Calculations on Tl4ICl3 [Cm] with HSE06 (remark: doubtful: it includes the strain energy of another functional's geometry) yield an energy of mixing from TlI and TlCl in the Cmcm structure of 23.48 meV/atom.